Calculated properties

Formula	Symmetry	Theory	Remark	Result
monoclinic MnSi₂Zr₂	C2/m	DFT (r2SCAN)	metallic, and in good metals electrons carry most of the heat	Pugh's ductility index (B/G) 1.42; longitudinal sound velocity 6.70 km/s; transverse speed of sound 4.04 km/s; average sound velocity 4.46 km/s; Debye temperature TD 519 K; minimum lattice thermal conductivity κ_min 1.3 W m⁻¹ K⁻¹
tetragonal Nb₂Rh₃Ta	P4/mmm	DFT (r2SCAN)	-	Ta-5d N(EF) per eV per Ta atom 0.90; Nb-4d N(EF) per eV per Nb atom 0.95; Rh-4d N(EF) per eV per Rh atom 0.40
monoclinic Br₆LaRb₂Tl	P2₁/c	r²SCAN+rVV10	-	cell volume per atom 38.4 Å3/atom
orthorhombic Ge₂O₇S	Pmn2₁	r²SCAN+rVV10	-	hole eff. mass (b direction) 16 m0; mh* along c 17 m0; effective hole mass parallel to a 45 m0